Simulation summary

Task: estimate the r2SCAN ΔSCF on r2SCAN+rVV10 geometries result for a surface O atom (bonded to 2 Al, and to Hf of the adsorbate; accepting an H bond from O; level with the adsorbate-free surface's top heavy atom) beside the adsorbed product of the step O-H* + Hf(NEtMe)4 → O-Hf(NEtMe)3* + HNEtMe on α-Al2O3 (0001) (hydroxylated, bridging OH: 15.3 nm⁻²) (surface coverage 0.73 nm⁻²) (remark: its lab check passed, but had no case like this; the product may have lower forms).
Answer: BE(O 1s) relative to E_vac of the surface prior to adsorption (single-line experimental calibration) 533.32 eV, ΔEB(O 1s) relative to the substrate line -0.92 eV, initial-state part of BE(O 1s) − BE(substrate O 1s) -0.77 eV and O 1s core-level shift from the substrate line (final-state part only) -0.15 eV

Task: estimate the r2SCAN ΔSCF on r2SCAN+rVV10 geometries result for a surface O atom (bonded to Si, and to Ta of the adsorbate; 0.3 Å below the adsorbate-free surface's top heavy atom) beside the adsorbed product of the step O-TaCl4* + SiH4 → O-TaHCl3* + SiH3Cl (earlier: TaCl5 binds at O-H and loses Cl as HCl) on α-cristobalite SiO2 (101) with silanol number αOH = 4.9 nm⁻² (single silanols) (surface coverage 0.61 nm⁻²) (remark: its lab check passed, but had no case like this; the product may have lower forms).
Answer: BE(O 1s) relative to E_vac of the surface prior to adsorption (single-line experimental calibration) 537.65 eV, ΔEB(O 1s) relative to the substrate line -0.32 eV, initial-state part of BE(O 1s) − BE(substrate O 1s) 0.64 eV and O 1s core-level shift from the substrate line (final-state part only) -0.96 eV

Task: estimate the r2SCAN ΔSCF on r2SCAN+rVV10 geometries result for an O atom (in C6H18HfN3O3; bonded to H and O; donating an H bond to O) of the adsorbed product of the step O-Hf(NMe2)3* + O3 → O-Hf(NMe2)2(NMeCH2-OOOH)* (earlier: Hf(NMe2)4 binds at O-H and loses NMe2 as HNMe2) on hydroxylated monoclinic HfO2(-111), with 2.3 terminal OH and 2.3 bridging OH per nm² (coverage 0.76 per nm²) (remark: its lab check passed, but had no case like this; the product may have lower forms; less sure, as electrons probably drifted into a level that the hole pulls down).
Answer: BE(O 1s) relative to E_vac of the surface prior to adsorption (single-line experimental calibration) 538.52 eV, ΔEB(O 1s) relative to the substrate line 3.32 eV and O 1s core-level shift from the substrate line (final-state part only) 0.94 eV

Task: estimate the PBEsol ΔSCF on r2SCAN+rVV10 geometries result for a surface O atom (bonded to Zn, and to W of the adsorbate; 0.3 Å below the adsorbate-free surface's top heavy atom) beside intact adsorbed WF6 on amorphous InGaZnO4 with a surface OH density of 6.9 nm⁻² (surface coverage 0.86 nm⁻²) (remark: its lab check passed, but had no case like this; one small patch, and a learned potential made the glass; the surface is metastable, as it has a lower form; a bond of the surface opens).
Answer: BE(O 1s) relative to E_vac of the surface prior to adsorption (single-line experimental calibration) 536.26 eV and ΔEB(O 1s) relative to the substrate line 1.61 eV

Task: estimate the PBEsol ΔSCF on r2SCAN+rVV10 geometries result for an O atom (in CH2O2; bonded to H and C) of reacted HCOOH (inserted into a surface Si-Si bond) on Si(100)-(2×1):Cl with Cl–Si–Si–Cl dimers (surface coverage 0.85 nm⁻²) (remark: other products may be lower).
Answer: BE(O 1s) relative to E_vac of the surface prior to adsorption (single-line experimental calibration) 538.48 eV